compound; system; theory; remark; result
bare GaN(10-10); etch step SF6(g) → F (on 1 Ga) + SF5 (on 1 N) (SF6 breaking its S-F bond), 0.99 nm² cell; r2SCAN+rVV10; -; computed pre-reaction bandgap of the thin slab with surface states 1.91 eV
α-cristobalite SiO2(101) with 4.9 single silanols per nm²; "reaction Ga-O-H* + SiCl4 → Ga-O-SiCl3* + HCl (next cycle's ligand exchange; following O-H* + GaMe3 → O-GaMe2* + CH4 and then O-GaMe2* + H2O → O-GaMe(OH)* + CH4 and then O-GaMe(OH)* + H2O → O-Ga(OH)2* + CH4; the grafted Ga is bonded to one O and one OH of the surface), 1.63 nm² cell"; HSE06-D3(BJ)//r2SCAN+rVV10; "the saddle covers only part of the step; the starting surface has a lower form"; computed HOMO–LUMO gap of the thin slab at the TS (including surface states) 6.46 eV
bare GaSb(110); etch step NF3(g) → F (on 1 Ga) + NF2 (on 1 Sb) (NF3 breaking its N-F bond), 1.58 nm² cell; HSE06-D3(BJ)//r2SCAN+rVV10; its k-points omit Γ, so the gap may be too wide; "computed pre-reaction bandgap of the thin slab with surface states 1.67 eV; slab HOMO energy vs. vacuum before the reaction step -5.24 eV; energy of the lowest unoccupied state of the initial slab, referenced to vacuum -3.57 eV; computed HOMO–LUMO gap of the thin slab at the transition state, including surface states 1.44 eV; computed band gap of the thin slab with adsorbed products, including surface states 1.57 eV"
pristine monoclinic ZrO2(001); "etch step *ZrF2 + *O + HF(g) → *ZrF2-F + *O-H (HF splitting its H-F bond; once the site has reacted with 2 HF), simulation box with 1.07 nm² in-plane area"; HSE06-D3(BJ)//r2SCAN+rVV10; the surface is metastable, as it has a lower form; "computed pre-reaction bandgap of the thin slab with surface states 5.07 eV; slab HOMO energy vs. vacuum before the reaction step -8.38 eV; energy of the lowest unoccupied state of the initial slab, referenced to vacuum -3.31 eV"
4H-SiC(0001) surface with each topmost Si atom terminated by one H atom; etch step (*C)3Si• + HCl(g) → (*C)3SiCl + H(g) (the dangling bond taking Cl from HCl), simulation box with 0.98 nm² in-plane area; HSE06-D3(BJ)//r2SCAN+rVV10; on the hexagonally stacked one of this polytype's two terraces; "computed pre-reaction bandgap of the thin slab with surface states 2.21 eV; slab HOMO energy vs. vacuum before the reaction step -5.63 eV; energy of the lowest unoccupied state of the initial slab, referenced to vacuum -3.42 eV; computed HOMO–LUMO gap of the thin slab at the transition state, including surface states 1.82 eV; computed thin-slab E_gap incl. surface states after reaction and desorption of any volatile product 3.42 eV; position of the slab's highest occupied electronic level after the step and loss of any gaseous product (vacuum level set to zero) -6.67 eV"
Si0.5Ge0.5(100)-(2×1), with one Cl on each dimer atom; "etch step (*Ge)GeCl3 + Cl2(g) → *GeCl + GeCl4(g) (Cl2 breaking the last Ge-Ge back bond; once the site has reacted with 2 Cl2), at the Ge that starts bonded to Cl at 2.17, Cl at 2.17, Cl at 2.19 and Ge at 2.57 Å, whose 2.57 Å bond breaks, 1.22 nm² cell"; HSE06-D3(BJ)//r2SCAN+rVV10; "includes the strain of a crowded layer; its k-points omit Γ, so the gap may be too wide; may include the relief of strain in an etched pit; one random arrangement of the alloy"; "computed thin-slab E_gap incl. surface states after reaction and desorption of any volatile product 1.87 eV; position of the slab's highest occupied electronic level after the step and loss of any gaseous product (vacuum level set to zero) -6.55 eV; E_LUMO − E_vac of the slab (after the step, any gaseous product desorbed) -4.68 eV"
H-terminated Si(100)-(2×1) (one H per dimer atom); "etch step (*Si)2(*SiH)SiH + HCl(g) → (*Si)(*SiH)SiHCl + *SiH (HCl breaking the Si-Si back bond; doped with P; P in place of a subsurface Si, two bonds from the site), simulation box with 1.18 nm² in-plane area"; r2SCAN+rVV10; "a state is metallic, and so sensitive to the k-mesh; its k-points omit Γ, so the gap may be too wide"; computed pre-reaction bandgap of the thin slab with surface states 0.00 eV
uncovered (10-10) surface of beta-phase Si3N4; "etch step *NH + HBr(g) → Br (on 1 Si) + *NH-H (HBr splitting its H-Br bond; once the site has reacted with 1 HBr), simulation box with 1.32 nm² in-plane area"; HSE06-D3(BJ)//r2SCAN+rVV10; other bonds change too; computed HOMO–LUMO gap of the thin slab at the transition state, including surface states 2.88 eV
AlN(10-10) with each surface Al terminated by one F and each surface N by one H; "etch step *Al + *NH2 + HBr(g) → *Al-Br + NH3(g) (HBr turning NH2 into NH3; once the site has reacted with 1 HBr), simulation box with 0.93 nm² in-plane area"; HSE06-D3(BJ)//r2SCAN+rVV10; "the reference surface relaxed to a lower form; the saddle covers only a later part of the step"; computed HOMO–LUMO gap of the thin slab at the transition state, including surface states 4.56 eV
hydroxylated monoclinic HfO2(-111), with 2.3 terminal OH and 2.3 bridging OH per nm²; reaction O-H* + SiBr4 → O-SiBr3* + HBr (first ligand exchange), simulation box cross-sectional area: 1.31 nm2; HSE06-D3(BJ)//r2SCAN+rVV10; -; "computed pre-reaction bandgap of the thin slab with surface states included 5.93 eV; slab HOMO energy vs. vacuum before reaction -7.75 eV; E_LUMO of the slab vs. vacuum (before the step) -1.82 eV; computed HOMO–LUMO gap of the thin slab at the TS (including surface states) 4.53 eV"
bare (110)-oriented InP substrate; "etch step *PH + HF(g) → F (on 1 In) + *PH-H (HF splitting its H-F bond; once the site has reacted with 1 HF), simulation box with 1.47 nm² in-plane area"; HSE06-D3(BJ)//r2SCAN+rVV10; its k-points omit Γ, so the gap may be too wide; "computed pre-reaction bandgap of the thin slab with surface states 2.29 eV; slab HOMO energy vs. vacuum before the reaction step -6.14 eV; energy of the lowest unoccupied state of the initial slab, referenced to vacuum -3.85 eV; computed band gap of the thin slab with adsorbed products, including surface states 2.29 eV"
H/Ge(111) at a coverage of one H on every top-layer Ge atom; "etch step (*Ge)2Ge(OH)2 + H2O(g) → (*Ge)Ge(OH)3 + *GeH (H2O breaking the Ge-Ge back bond; once the site has reacted with 1 H2O), simulation box with 1.25 nm² in-plane area"; r2SCAN+rVV10; its k-points omit Γ, so the gap may be too wide; "computed pre-reaction bandgap of the thin slab with surface states 1.55 eV; computed HOMO–LUMO gap of the thin slab at the transition state, including surface states 1.39 eV; computed band gap of the thin slab with adsorbed products, including surface states 1.50 eV"